Simulation summary

## AuNa5Cl4 in I4/mmm, No. 139
r2SCAN+rVV10 shifted to the HSE06 gap results
refractive index for 589 nm light polarised normal to the c axis: 2.01
index of refraction for c-polarized light (589 nm): 1.85